DFT results

| formula | space group | case | theory | remark | result |
|---|---|---|---|---|---|
| CaSc2Pt3 | P4/mmm, tetragonal | Cd_Ca center, sublattice concentration 1/4 | PBEsol | - | substitution energy E_sub 0.87 eV |
| Ga4Te2SeS | - | neutral V_Ga center (site 7 of 8) in a sheet, 32-atom supercell | HSE06 | doubtful | vacuum work function 5.71 eV |
| Mo4SSe4Te3 | Cm, monoclinic | neutral V_Se center (site 2 of 4), 24-atom supercell | r2SCAN | - | calculated electronic gap between occupied and empty levels 0.000 eV |
| Hf4S3Se5 | Pm | neutral Se vacancy (site 2 of 5), 24-atom cell | rev-vdW-DF2 | doubtful: the moment doesn't fit the electron count, so bands are partly filled on this k-mesh | total magnetic moment per cell 1.611 μB; largest atomic spin magnetic moment 0.230 μB |
| In2Se2S3 | C2/m, monoclinic | - | LDA | doubtful: it includes the strain energy of another functional's geometry | formation energy per atom -0.33 eV atom⁻¹ |
| Mg4In3Ga2 | C2/m | - | HSE06 | doubtful: it includes the strain energy of another functional's geometry | formation energy per atom -0.08 eV atom⁻¹ |
| La3Pt2NiIn3 | P-62m, hexagonal | (10-10) facet, t_film = 19.7 Å | HISS | doubtful: it includes the strain energy of another functional's geometry | surface energy 1.21 J m⁻² |
| MnFeAl2 | Cmcm | (110) surface, 4.1 Å film | r2SCAN | doubtful: it includes the strain energy of another functional's geometry | surface energy 1.48 J m⁻² |